Simulation summary

Formula  Space group  Case  Theory  Remark  Result  observed
CdMgGa4O8  F-43m  +1% biaxial strain in the (001) plane  PBE+D3  doubtful  reciprocal of the direction-averaged inverse hole effective mass 1.043 m₀  -
CaF2  Fm-3m, No. 225  -  DFT-HSE06  -  computed bandgap energy 9.40 eV  band gap 12.1 eV
ZrTe2  Cmc2_1, No. 36  -  r2SCAN+rVV10  -  density of states N(E) averaged over approximately EF ± 0.4 eV 0.225 states/eV per atom; energy per atom referenced to the Cmce structure -6.30 meV per atom  -
TiNbN2  P4/mmm, No. 123  -  PET-MAD-S 1.6 (machine-learned potential)  -  cell volume per atom 10.2 Å3/atom  -
CdO  F-43m, No. 216  -  PBE+D4  doubtful  G_Hill 13.44 GPa; Hill Young's modulus EH 38.57 GPa; elastic stiffness c11 104.1 GPa; elastic stiffness c12 94.89 GPa; elastic stiffness c44 26.51 GPa; isotropic Poisson ratio (VRH) 0.434  -
In2GaPSb2  I-4m2, No. 119  +1% uniaxial strain parallel to [001]  revTPSS  -  cell volume per atom 29.9 Å3/atom  -
RbInZr2O6  I-42m, No. 121  -  DFT-PBE  -  ΔHf -2.54 eV atom⁻¹  -
marcasite FeTe2  Pnnm, No. 58  +2% uniaxial strain parallel to [010]  DFT-PBE  doubtful: the gap is so narrow that the bands may be crossed or inverted  computed bandgap energy 0.07 eV  unstrained FeTe2 (Pnnm): band gap 0.92 eV (thermal gap)